Re (No. 194), tantalum on a rhenium site at an I2-type (0001) stacking fault; r²SCAN (remark: this method missed its lab check); change in fault energy per 1% of sites, estimated for a dilute random solid solution -33.0 mJ/m²
Ag (No. 225), Ca_Ag at the (111) CTB; r²SCAN (VASP) (remark: this method missed its lab check); change in fault energy per 1% of sites, estimated for a dilute random solid solution -0.8 mJ/m²